Computed values

Within WC, the (100) surface of BaCdAsF in P4/nmm (6.6 Å film) (remark: doubtful: it includes the strain energy of another functional's geometry) is found to have a surface energy per unit area of 0.79 J/m².